First-principles data

Task: estimate the r2SCAN meta-GGA result for Cu3 Rb1 Se2 (#164).
Answer: magnetic moment 0.00 μB/atom

Q: What does r²SCANh give for KAcTe2 (R-3m)?
A: The magnetic moment is 0.00 μB/atom.

Q: What does r²SCAN+D4 give for Cl1 F1 Nb2 O11 Ta3 (#63)?
A: The magnetic moment is 0.00 μB/atom.

Task: estimate the r2SCAN meta-GGA result for Ge1 Pt1 Zr1 (#216).
Answer: magnetic moment 0.00 μB/atom

Task: estimate the r²SCAN+rVV10 result for MgTe (Fm-3m).
Answer: magnetic moment 0.00 μB/atom

Task: estimate the r2SCAN meta-GGA result for Si2 Ta3 (#121).
Answer: magnetic moment 0.00 μB/atom

Task: estimate the r2SCAN meta-GGA result for La2 Os1 Se1 (#166).
Answer: magnetic moment 0.00 μB/atom

Task: estimate the r2SCAN meta-GGA result for Th7Co4Si9 (P-6).
Answer: magnetic moment 0.00 μB/atom

Task: estimate the HSEsol result for As4 Ga3 Li1 Zn1 (#23).
Answer: magnetic moment 0.00 μB/atom

Task: estimate the r2SCAN meta-GGA result for B2 Ti1 W1 (#63).
Answer: magnetic moment 0.00 μB/atom

Task: estimate the r2SCAN meta-GGA result for Cu1 Ga2 Si3 Th2 (#156).
Answer: magnetic moment 0.00 μB/atom

Q: What does r²SCAN+rVV10 give for Ag1 Cs1 S1 Te2 Zr1 (#11)?
A: The magnetic moment is 0.00 μB/atom.

Q: What does HSE06 hybrid DFT give for H2 O4 Rb2 Ti1 (#15)?
A: The magnetic moment is 0.00 μB/atom.

Q: What does r2SCAN meta-GGA give for F1 La2 N1 (#227)?
A: The magnetic moment is 0.00 μB/atom.

Task: estimate the r2SCAN meta-GGA result for Cs1 P2 S6 Sm1 (#4) (remark: 4f moments left out).
Answer: magnetic moment 0.00 μB/atom

Q: What does optB86b-vdW give for I8 In2 Sr1 (#12)?
A: The magnetic moment is 0.00 μB/atom.